{"formula": "aqueous cleavage of the Ti-N bond of Ti(OOH)(OH)2-NHTi(OH)3 (a cluster model of titanium nitride in peroxide) by HF2⁻", "case": "3 further explicit waters, etchant at 1 mol/L, a path on which the metal first binds the new group", "xc": "ωB97M-V/SMD//B3LYP-D4", "remark": "this method missed its lab check; includes the metal's uptake of water; the metal may hold too few waters; forms with a further bridge, which can be much lower, were left out", "relative electronic energy of the product complex (separated reactants set to zero) [kJ/mol]": -171.1}
{"formula": "Si-Si scission by HF2⁻(aq) (Si model cluster: SiH(SiH3)(OH)-SiH3)", "case": "3 further explicit waters, etchant at 1 mol/L, associative path", "xc": "ωB97M-V/SMD//B3LYP-D4", "remark": "this method missed its lab check; the change with temperature is unreliable", "Gibbs energy of activation at 80 °C taken as the largest increase from the reactants or any preceding minimum [kJ/mol]": 71.9, "log10 of the per-bond transition state theory rate in s⁻¹ at 80 °C in 1 M etchant": 2.2}